Calculated properties

According to r²SCAN, the tantalum niobium nitride TaNb5N6 (Imm2, no. 44) (-3% [001] uniaxial strain) has a longest distance from Ta to its first shell of neighbours of 2.224 Å and a mean transverse strain of 0.677 %.
According to GGA-PBE, L10 NiZn (+3% biaxial strain in (001), no Poisson relaxation) has a density of states within about 0.2 eV of the Fermi level of 0.337 states/eV per atom, a mean Fermi velocity of 6.774 10⁵ m/s, an energy relative to the unstrained cell of 18.04 meV/atom and a mean in-plane stress, positive in tension of 7.787 GPa.
According to MACE-MPA-0 (machine-learned potential), intermetallic Co3Ni4Cu3 (P3m1, no. 156) (ε_biax = -2% in the (0001) plane) has a volume of 10.9 Å³/atom.
At the GGA-PBE level, tetragonal La2CoO4 (I4/mmm, no. 139) (-2% [100] uniaxial strain) shows a theoretical band gap of 0.00 eV.
According to GGA-PBE, the cesium lanthanum silicide CsLaSi4 (Pmmm, no. 47) (remark: doubtful: it includes the strain energy of another functional's geometry) has a formation energy of -0.23 eV/atom.
According to r²SCAN, the tin antimonide Sn3Sb2 (Pn-3m, no. 224) (remark: doubtful: the k-mesh, or the interpolation on it, may be too coarse) has a density of states within about 0.2 eV of the Fermi level of 0.329 states/eV per atom.
At the r²SCAN level, Cd3SSeTe (P3m1, no. 156) shows a volume of 29.7 Å³/atom.
At the LDA level, the copper zinc sulfide Cu3Zn2S5 (I4/mmm, no. 139) shows a formation energy of -0.40 eV/atom.